DFT results

monoclinic VNi₂Pd₆ in C2/m, no. 12 by r²SCAN => modulus of the nickel nuclear quadrupole coupling e²Qq/h 11.8 MHz, highest nuclear quadrupole resonance frequency of nickel 5.99 MHz
RhSnF6 in P-1 by r²SCAN => distance to the convex hull 53 meV per atom, E_coh 3.94 eV per atom, calculated density 5.05 g/cc, ΔH_f (incl. SOC) -2.189 eV per atom
monoclinic PbC₁₀N₂H₈Br₂ in C2/m, no. 12 by r²SCAN+rVV10 => m* of holes at 15° from the c-axis 1.3 mₑ, m_h* (∥ b) 5.3 mₑ, effective hole mass along a direction tilted 15° from the normal to the b–c plane 7.4 mₑ
Mg3Pd4Ag in R-3m by r²SCAN (remark: elastically unstable) => calculated density 8.01 g/cc
hexagonal Zr₁₀Bi₃Sb₃ in P-62m, no. 189 by r²SCAN => modulus of the antimony nuclear quadrupole coupling e²Qq/h 132 MHz, highest nuclear quadrupole resonance frequency of antimony 37.0 MHz
tetragonal K₃Mg₂Cl₆F in I4/mmm, no. 139 by r²SCAN+rVV10 => average QTAIM charge of K 0.87 e, average QTAIM charge of Mg 1.76 e, average QTAIM charge of Cl -0.87 e, average QTAIM charge of F -0.92 e
monoclinic PdAuTeO₆ in C2/c, no. 15 by r²SCAN => G 44.7 GPa, modulus of elasticity 119 GPa, ν 0.33, calculated density 7.76 g/cc, bulk modulus (K) 106 GPa, universal anisotropy factor A_U 1.1
trigonal Cs₂NaRuCl₆ in P-3m1, no. 164 by r²SCAN+rVV10 => nearest-neighbour bond length d(Ru–Cl) 2.39 angstrom, nearest-neighbour bond length d(Na–Cl) 2.67 angstrom, nearest-neighbour bond length d(Cs–Cl) 3.57 angstrom